Task: estimate the HSE06 result for CaMoSe4 [I41/a].
Answer: calculated electronic band gap 0.73 eV